| Formula | Case | Theory | Remark | pre-modification mean ICOHP of the back bonds to Zr that survive, at surface O that becomes bonded to 1 added H [eV] | Bond-averaged ICOHP for intact back bonds from surface O with 1 added H to neighboring Zr, after modification [eV] |
|---|---|---|---|---|---|
| initially uncovered monoclinic-phase ZrO2 (-111) facet following adsorption of 5.3 HBr per square nanometre | simulation cell with a 1.33 nm² cross-section parallel to the surface | r2SCAN+rVV10 | a rebuilt layer, which a real surface needn't reach; from a provisional projection | -4.70 | -3.29 |